DFT results

compound	space group	case	method	remark	result
Ta6MoN7	P-6	-	DFT-r2SCAN	-	rigidity modulus 251 GPa; Young modulus 611 GPa
BaZr2Al2O	P4/mmm	-	DFT-r2SCAN	-	theoretical density 4.83 g/cm³; E_compound − E_competing phases 242 meV atom⁻¹; cohesive energy (E_coh) 5.01 eV atom⁻¹; N(EF) 0.51 per eV per atom
Ba6AgS5	P-3m1	(01-12) slab	r²SCAN+rVV10	-	E_vac − EF 2.27 eV
ReSiP	P3m1	-	r²SCANh	-	magnetic moment 0.00 Bohr magnetons per atom
Hf2O3Se	P21/c	-	DFT-r2SCAN	-	magnetic moment 0.00 Bohr magnetons per atom
CsY30N30	Fmmm	-	r²SCAN+rVV10	-	volume per atom 16.7 Å^3/atom
CaFeMoSb2(PO4)6	R3	-	r²SCAN+U	-	E_compound − E_competing phases -1 meV atom⁻¹
Ba4NiFeMo2O12	P4/mmm	-	DFT-r2SCAN	-	rigidity modulus 70 GPa; Young modulus 182 GPa
In2VO4(AsO4)	Pmmn	neutral O vacancy, O-rich	DFT-r2SCAN	-	ΔEf 2.26 eV
Ba3(O2)7	C2/m	-	r²SCAN+rVV10	-	B0 42 GPa
Ca6Sb2Te3	C2/m	-	DFT-HSE06	-	theoretical band gap 1.18 eV
SrGa2SiO6	P21/c	-	DFT-r2SCAN	-	formation energy -2.65 eV atom⁻¹
YHf6N9	R-3	neutral nitrogen vacancy	DFT-PBEsol	-	change in total supercell magnetisation on introducing a vacancy 0.00 Bohr magnetons
HfTi3C4	Pm-3m	-	DFT-r2SCAN	-	volume per atom 10.8 Å^3/atom
BaCaAlTaO6	F-43m	-	DFT-r2SCAN	-	formation energy -3.28 eV atom⁻¹
Mg3Ge3V2O12	R3	-	r²SCAN+U	-	formation energy -2.42 eV atom⁻¹
CaGa6	P4/mmm	-	DFT-r2SCAN	-	theoretical density 5.48 g/cm³; E_compound − E_competing phases 14 meV atom⁻¹; cohesive energy (E_coh) 3.02 eV atom⁻¹; N(EF) 0.24 per eV per atom
Ti3Co4Al8	Fm-3m	-	DFT-r2SCAN	-	volume per atom 13.4 Å^3/atom
CaPd3	P63/mmc	-	DFT-r2SCAN	-	B0 105 GPa
BaSrAlTaO6	F-43m	-	DFT-r2SCAN	-	theoretical density 7.17 g/cm³; E_compound − E_competing phases 11 meV atom⁻¹; cohesive energy (E_coh) 6.57 eV atom⁻¹
LiPd2Sn	Fm-3m	-	DFT-r2SCAN	-	B0 120 GPa
VMoC2	P63/mmc	-	DFT-r2SCAN	-	rigidity modulus 191 GPa; Young modulus 481 GPa
Gd3H2C3O11	P3	-	DFT-HSE06	the magnetic order is undecided	largest site-resolved magnetic moment 6.90 Bohr magnetons; spontaneous magnetization 0.41 T; FM stabilisation energy against the most favourable competing order 0.0 meV per magnetic atom
Li2MgNi2	R-3m	(12-35) slab, treated as non-magnetic	DFT-PBEsol	-	surface energy per unit area 0.89 J/m2